Crystal & Symmetry & Theory & Lattice constant a [angstrom] & c lattice constant [angstrom] \\
\hline
hexagonal ordered W0.75Mo0.25S0.5Se1.5 & P-6m2 & r²SCAN+D3(BJ) & 3.263 & 25.81 \\